Within ωB97X-D3(BJ), the transition state of the gas-phase oxidative addition IrCp(CO) + GeH4 → IrH(GeH3)Cp(CO) (triplet path) is found to have an abs(ν_imag) of 114 cm-1, a Hirshfeld partial charge summed over the first reactant's atoms of -0.01 e and a summed atomic spin populations Σρ_spin of the reactant 1 fragment of 1.80. A P–vacancy defect pair (P_Si–v_Zr) in zircon-type ZrSiO₄ (charge 0, spin 1/2, about C1 symmetry, nucleus: Si with 4 O at 1.60 to 1.70 Å, 1.7 Å from the atom with the most spin) was studied in r2SCAN on HSE06 geometries (remark: this charge is never the stable one), where its Voronoi atomic spin population ρ equals -0.009 electrons. A Ge–Ti defect pair (Ge_Al–Ti_Al) in wurtzite aluminium nitride (space group P6₃mc, hexagonal) (charge -1, spin 1/2, about Cs symmetry, nucleus: Ti with 4 N at 1.88 to 2.20 Å and 1 Ge at 2.62 Å, part of the defect and with the most spin) was studied in DD-PBE0 on HSE06 geometries (remark: not checked against measurements), where its e²qQ/h of ⁴⁷Ti equals -19.4 MHz. Within r2SCAN, brittle cleavage on a (111) plane containing an interstitial hydrogen layer in iridium (space group Fm3̄m, cubic) (15.63 H per nm² or 1 per primitive cell of the plane, neutral cell, cut between atomic planes 2.22 Å apart) is found to have a decohesion energy without relaxation at a separation of 2.2 Å beyond the equilibrium interplanar spacing of 1.718 J/m2 and a rigid separation energy in the large-separation limit of 1.862 J/m2. Migration of the Zr interstitial in cassiterite (stannic oxide) (path: the lowest for long-range travel along one line, charge +4) was studied in PBEsol (remark: not checked against measurements), where its lowest principal component of the activation elastic dipole tensor, transition state minus the orientation average of the ground state (positive if the crystal expands) equals -7.4 eV, its intermediate principal value of the saddle-point elastic dipole tensor relative to the orientation-averaged ground state (positive = expansive) equals 3.8 eV and its ΔP_max, largest principal elastic dipole of the transition state after subtracting the orientation-averaged ground-state dipole (positive for dilatation of the crystal) equals 3.8 eV. The band of the antisymmetric deformation of SiH3 bonded to Si (2 modes per cell) at the reacting site after the step SiH3CH3(g) → SiH3* + CH3* (at the two atoms of one dimer (bare Si and bare Si)) on otherwise H-terminated Si(001)-2×1 (2.4 nm² cell) was studied in r2SCAN+rVV10 (remark: not checked against measurements; the product may have lower forms), where its per-cell infrared absorption intensity for light polarized normal to the surface equals 2.2 km/mol. Within a mean-field microkinetic model on r2SCAN+rVV10//rev-vdW-DF2 (worse than guessing on published processes), thermal ALD of molybdenum films on Mo(111) from MoO₂Br₂, with B₂H₆ as the second reactant (doses: 10 Pa for 2 s then 100 Pa for 10 s, with 5 s purges) (remark: this model missed its lab check; a real surface may go on oxidising; saturation is unsure, as dense layers rebuild the surface; no growth of Mo, with solid B favoured; that may be false, as this functional puts deposition too far uphill) is found to have a net per-cycle Mo growth at 300 °C of 0.00 atoms/nm² and a net per-cycle Mo growth at 400 °C of 0.00 atoms/nm². A Ge–Sn defect pair (Ge_Si–Sn_Si) in α-quartz silicon dioxide (net spin 0 μB at charge 0 and 1 μB at charge -1) was studied in DD-r2SCAN (remark: the same atoms are lower as another defect; one vibration describes it poorly; other motions may carry the capture; such barriers missed their lab check, and real ones can be far lower), where its Marcus barrier for conduction-band electron capture by the 0 charge state equals 0.04 eV.